First-principles data

We ran r2SCAN+U and HSE06 on gamma-FeLiO$_2$ and found that its ε$_{inf}$ is 5.06, its vibrational part of the static dielectric constant is 23.1, its n is 2.25, its birefringence magnitude is 0.134, its sub-gap reflectivity R is 0.148 and its electronic contribution to the polarizability is 4.91 Å³ per formula unit. Experimentally, FeLiO2 (phase not stated) has a refractive index of 2.4 (at 589 nm).